compound; case; method; remark; result
reaction Rh(hfac)(CO)2* + O* → Rh(CO)2* + CF3C(O)2CHC(CF3)O* on Rh(211) precovered with 5.6 O per nm²; 1.78 nm² cell, hfac: hexafluoroacetylacetonate; RPBE//rev-vdW-DF2; "the layer rearranges into a higher form than its reference, and a lower one may exist; the barrier may be too low, as DFT didn't follow the whole path; DFT didn't follow the whole path"; ΔE‡ from the separately adsorbed reactants 1.83 eV
amorphous HfAl2O5; reaction Hf-O + H2 → Hf-H + H-O of one molecule with one Hf-O bond, mean over 3 typical bonds; r²SCAN+rVV10; "barely checked against measurements; a learned potential made the glass; probably about 0.2 eV too low, to judge by coupled cluster on molecules; the search is unsure in glasses with a metal; at some sites the attacked bond doesn't fully break"; relative TS energy ΔETS (w.r.t. the gas-phase reactant and guest-free glass) 2.39 eV
amorphous indium gallium zinc oxide with an atomic ratio of In:Ga:Zn = 4:1:1; "O atom (bonded to 2 In and 1 Ga; 3.38 Å from the defect) at an O vacancy (charge +2; the missing O was bonded to 2 In and 1 Zn; nearest metals Zn at 1.9 Å, In at 1.9 Å, In at 2.3 Å, In at 3.1 Å and In at 3.2 Å)"; r2SCAN; "such values missed their lab check; a learned potential made the glass"; "¹⁷O quadrupole coupling C_Q (eQV_zz/h) 5.39 MHz; quadrupole asymmetry parameter η 0.57"
hexagonal BN; defect pair of boron on the nitrogen site and a substitutional oxygen impurity at the nitrogen site, at the measured lattice, charge 0, spin 1/2, about C1 symmetry, nucleus: B with 3 B at 1.55 to 1.58 Å, part of the defect and with the most spin; DD-PBE0 on HSE06 geometries; -; "isotropic ¹¹B hyperfine coupling constant 30.2 MHz; A_dip(¹¹B) (A∥ = A_iso + 2A_dip) 24.4 MHz; CQ(¹¹B) 4.47 MHz; spin-up minus spin-down electron count in the atom's Voronoi cell 0.432 electrons"
Hf0.5Zr0.5O2 (polar orthorhombic Pca2₁) doped with Pr on 6.25% of the cation sublattice and charge-balanced by vacancies on 1.56% of O sites; unstressed, disorder represented by a single Hf15Zr15Pr2O63 quasirandom cell; LDA; not checked against measurements; "a lattice parameter 5.222 angstrom; b-axis length 5.020 angstrom; c lattice parameter 5.053 angstrom"
Al(111) (clean surface); ordered monolayer of the phosphonic acid C12H27O3P (R-PO(OH)2 → RPO3* + H2, R = dodecyl), molecular coverage 4.15 nm⁻², 2 per periodic cell; rev-vdW-DF2; -; "number of gauche defects in the tails 0 per cell; average number of bonds to the surface 3 per molecule; bond length ⟨r(O_mol–Al_surf)⟩ 1.86 angstrom"
beta-Si3N4; defect pair of a substitutional titanium impurity at the silicon site and a vacancy on the nitrogen sublattice, at the N site with 3 Si neighbors (average distance 1.73 Å), spin moment 0 μB in the +3 charge state and 1 μB in the +2 charge state, with the +3 charge state in a metastable structure; HISS; "one charge is never the lowest (negative U); such values missed their lab check"; emission bandwidth at 0 K for electron capture by a center of charge +3 0.43 eV
reaction Pt(CH2CHCH2)2(g) + SiH3N(CH3)2(g) → PtSi(s) + 2 CH3CHCH2(g) + CH3NCH2(g) + H2(g); -; r²SCAN+rVV10//rev-vdW-DF2; this method missed its lab check, putting depositions too far uphill; "ΔE_elec of reaction -1.95 eV; Gibbs free energy of reaction at 200 °C and 1 bar partial pressure of each gas -3.46 eV; Gibbs free energy of reaction at 300 °C and 1 bar partial pressure of each gas -3.76 eV; Gibbs free energy of reaction at 400 °C and 1 bar partial pressure of each gas -4.05 eV"